[r2SCAN+rVV10] clean 2×1-reconstructed diamond(001), neutral Sn atom on C's site, 1.01 nm² slab cell (remark: this method missed its lab check; includes a rearrangement of the surface; its electronic state is in doubt): energy of the atom in the third layer under a dimer row relative to the ninth layer = -3.05 eV, energy change on moving the atom from the ninth to the sixth layer = -0.20 eV
[RPBE//r2SCAN+rVV10] clean Si(001)-2×1, with its top layer of P, neutral S atom on Si's site, 2.36 nm² cell (remark: r2SCAN+rVV10 missed its lab check; may include the trapping of the dopant's carrier): energy of the atom in the third layer under a dimer row relative to the ninth layer = -0.02 eV, segregation energy to the 4th atomic layer from the 9th, under a dimer row (negative = energetically favored) = 0.07 eV, energy change on moving the atom from the ninth to the sixth layer = -0.01 eV
[r2SCAN+rVV10] clean Ge(001)-2x1 with its in-plane lattice constant changed by −3.0%, neutral Sn atom on Ge's site, 1.20 nm² slab cell (remark: this method missed its lab check; includes a rearrangement of the surface): energy of the atom in the third layer under a dimer row relative to the ninth layer = -0.21 eV, segregation energy to the 4th atomic layer from the 9th, under a dimer row (negative = energetically favored) = 0.01 eV